Calculated properties

aqueous [TeO3]²⁻, trigonal pyramidal, singlet
functional: B3LYP-D4/C-PCM with no outer waters
bond distance between tellurium and the oxo oxygen: 1.904 Å